Calculated properties

[ωB97M-V//PBE0-D3(BJ)] the gas-phase reaction VO(NMe2)3 → VO(NMe2)2 + NMe2 (remark: not checked against measurements; unsure, as CCSD(T) disagrees): bond dissociation enthalpy at 298 K = 259.4 kJ/mol, Gibbs energy of reaction at 298 K and 1 bar = 201 kJ/mol, Gibbs energy of reaction at 500 K and 1 bar = 161 kJ/mol, Gibbs energy of reaction at 700 K and 1 bar = 121 kJ/mol
[PBE0-D3(BJ)] gas-phase reaction SnMe3(tBu) → SnMe3 + tBu: bond dissociation enthalpy at 298 K = 235.5 kJ/mol, reaction entropy at 298 K and 1 bar = 200 J/(mol K)
[ωB97M-V//PBE0-D3(BJ)] gas-phase reaction TiCl4(NCMe) → TiCl4 + MeCN, NCMe: acetonitrile (remark: not checked against measurements): bond dissociation enthalpy at 298 K = 32.5 kJ/mol, Gibbs energy of reaction at 298 K and 1 bar = -8 kJ/mol, Gibbs energy of reaction at 500 K and 1 bar = -38 kJ/mol, Gibbs energy of reaction at 700 K and 1 bar = -68 kJ/mol
[PBE0-D3(BJ)] gas-phase reaction Ti(NMe2)3(OEt) → Ti(NMe2)3 + OEt (remark: not checked against measurements): bond dissociation enthalpy at 298 K = 417.3 kJ/mol, reaction entropy at 298 K and 1 bar = 181 J/(mol K)
[ωB97M-V//PBE0-D3(BJ)] gas-phase reaction GeCl2(NH2)2 → GeCl2(NH2) + NH2 (remark: not checked against measurements): bond dissociation enthalpy at 298 K = 354.5 kJ/mol, Gibbs energy of reaction at 298 K and 1 bar = 304 kJ/mol, Gibbs energy of reaction at 500 K and 1 bar = 270 kJ/mol, Gibbs energy of reaction at 700 K and 1 bar = 236 kJ/mol
[ωB97M-V//PBE0-D3(BJ)] gas-phase reaction PCl2(SMe) → PCl2 + SMe (remark: not checked against measurements): bond dissociation enthalpy at 298 K = 260.9 kJ/mol, Gibbs energy of reaction at 298 K and 1 bar = 210 kJ/mol, Gibbs energy of reaction at 500 K and 1 bar = 175 kJ/mol, Gibbs energy of reaction at 700 K and 1 bar = 141 kJ/mol
[PBE0-D3(BJ)] gas-phase reaction Rh(dmap)3 → Rh(dmap)2 + dmap, dmap: 1-dimethylamino-2-propoxo (remark: not checked against measurements): bond dissociation enthalpy at 298 K = 173.5 kJ/mol, reaction entropy at 298 K and 1 bar = 265 J/(mol K)
[r2SCAN-D4//PBE0-D3(BJ)] gas-phase reaction AlCl → Al + Cl (remark: not checked against measurements): bond dissociation enthalpy at 298 K = 501.5 kJ/mol